We ran r2SCAN+rVV10 on chalcopyrite N2SnZn (space group I-42d) and found that its atomic volume is 13.4 Å^3/atom. When tetragonal tungsten bronze Ba3O15Ta5 is calculated with r2SCAN, for the best-conducting or the mean polarisation, the threshold energy for interband transitions to give ε″ = 1 (most conductive or averaged polarisation) is 4.21 eV and the energy of the first plasmon for the polarisation of highest conductivity or averaged over polarisations is 1.53 eV. We ran DFT-HSE06 on BeP2 (space group Pna2_1) and found that its atomic volume is 16.3 Å^3/atom. We ran DFT-PBEsol on Ni3H2Se (space group P4/nmm) and found that its total magnetic moment per atom is 0.00 μB per atom. When HgLu3Tl3Zr (space group R-3m) is calculated with DFT-r2SCAN, the atomic volume is 24.2 Å^3/atom. We ran DFT-r2SCAN on AgHg3 (space group Pm-3m) and found that its current spin polarisation (positive for majority spin) is 0.00 %, its minimum plasma frequency over all directions is 7.55 eV, its maximum directional plasma frequency ω_p,max is 7.55 eV, its bulk resistivity times mean free path, ρ_0λ is 10.5 10⁻¹⁶ Ω m², its minimum ρλ over the transport axes is 10.5 10⁻¹⁶ Ω m² and its highest ρλ among the transport axes is 10.5 10⁻¹⁶ Ω m². When As3Li5MgZn (space group P3m1) is calculated with DFT-r2SCAN, the theoretical E_g^dir is 1.06 eV. We ran phonons alone in r2SCAN, at 300 K on Be5Si3Ti4 (space group P2/m) (spin-orbit: if heavy) and found that its intrinsic (phonon-limited) resistivity ρ at 300 K is 19.13 uOhm cm and its electron MFP at 300 K (r²SCAN, incl. SOC correction if any) is 11.4 nm. When IrSi3Tc (space group Pbcn) is calculated with DFT-PBEsol, the enthalpy of formation is -0.68 eV atom⁻¹. We ran DFT-r2SCAN on B2Be3IrLa3 (space group P-62m) and found that its bulk modulus K is 89 GPa. When Ba2NaNb4O12 (space group P4/mmm) is calculated with DFT-r2SCAN, the enthalpy of formation is -3.00 eV atom⁻¹. We ran DFT-r2SCAN on NNb12Zr2 (space group P4mm) and found that its G is 24 GPa and its tensile modulus is 70 GPa.